Simulation summary

| Compound | Space group | Method | Result |
|---|---|---|---|
| ordered Al₀.₅Ga₀.₅N | No. 8 | DFT-r2SCAN | average bond length from Al to its 4 closest atoms 1.895 Å; average bond length from Ga to its 4 closest atoms 1.947 Å |
| InAlSe₃ | No. 9 | DFT-r2SCAN | average bond length from Al to its 4 closest atoms 2.415 Å |
| ordered In₀.₅Al₀.₂₅Ga₀.₂₅P₀.₅Sb₀.₅ | No. 8 | DFT-r2SCAN | average bond length from Al to its 4 closest atoms 2.551 Å; average bond length from Ga to its 4 closest atoms 2.568 Å |
| AlGa₃CO₄ | No. 9 | DFT-r2SCAN | average bond length from Al to its 4 closest atoms 1.833 Å; average bond length from Ga to its 4 closest atoms 1.907 Å |
| GaAl₄BAs₆ | No. 8 | DFT-r2SCAN | average bond length from Al to its 4 closest atoms 2.440 Å |
| ordered Al₀.₅In₀.₅P₀.₅As₀.₂₅Sb₀.₂₅ | No. 1 | DFT-HSE06 | average bond length from Al to its 4 closest atoms 2.471 Å |
| ordered Al₀.₇₅Ga₀.₂₅P₀.₅As₀.₂₅Sb₀.₂₅ | No. 25 | DFT-HSE06 | average bond length from Al to its 4 closest atoms 2.479 Å |
| Al3GaAs2Sb2 | C2 | DFT-HSE06 | average bond length from Al to its 4 closest atoms 2.566 Å; average bond length from Ga to its 4 closest atoms 2.565 Å |
| ordered Cs₀.₅Rb₀.₅AlS₂ | No. 5 | DFT-r2SCAN | average bond length from Al to its 4 closest atoms 2.255 Å |
| GaAlInB₂N₅ | No. 8 | DFT-r2SCAN | average bond length from Al to its 4 closest atoms 1.895 Å; average bond length from In to its 4 closest atoms 2.102 Å |
| ordered Al₀.₅Ga₁.₅SbBi | No. 42 | DFT-r2SCAN | average bond length from Al to its 4 closest atoms 2.714 Å |
| Sc₂Al₂GeO₈ | No. 12 | DFT-r2SCAN | average bond length from Al to its 4 closest atoms 1.887 Å; average bond length from Sc to its 4 closest atoms 2.009 Å |
| Al₄GeO₈ | No. 12 | DFT-r2SCAN | average bond length from Al to its 4 closest atoms 1.826 Å |